First-principles data

wurtzite AlN in P63mc, interstitial H next to interstitial N, charge 0, C1 symmetry
functional: PBEsol at r2SCAN's lattice
H–N bond length at the defect: 1.042 Å
H...N separation between the hydrogen of the defect and the closest acceptor it points towards: 2.109 Å

h-BN in P63/mmc, Mg on B's site next to interstitial H, at the measured lattice, charge 0, Cs symmetry
functional: r2SCAN
H–N bond length at the defect: 1.022 Å
H...N separation between the hydrogen of the defect and the closest acceptor it points towards: 2.179 Å
net spin magnetic moment: 0 Bohr magnetons